First-principles data

CO<sub>2</sub>(ads) on Ni<sub>2</sub>Al<sub>3</sub>(10-11) with Al termination was studied in detailed balance with unit sticking on rev-vdW-DF2 (remark: this method missed its lab check on binding energies), where its log10 k<sub>des</sub> (s⁻¹) at 200 °C equals -3.2, its log10 k<sub>des</sub> (s⁻¹) at 300 °C equals 0.3 and its log10 k<sub>des</sub> (s⁻¹) at 400 °C equals 2.7.